DFT results

DFT-r2SCAN predicts that silica (P3_121) (α-quartz structure, in tension along [2-1-10], other stresses relaxed) (remark: not checked against measurements; in r2SCAN an instability sets in before the peak; the crystal gives way abruptly) has an engineering strain corresponding to the ideal tensile strength of 36.2 %.
LAK on r2SCAN geometries predicts that a Zn atom (bonded to 4 O at 1.88 to 2.05 Å) in amorphous indium-zinc oxide (2:1 In:Zn) (defect-free, quenched sample 1) (remark: such values missed their lab check; a learned potential made the glass; the sign means little, as η is near 1) has a C_Q (e²qQ/h) of ⁶⁷Zn of 21.0 MHz.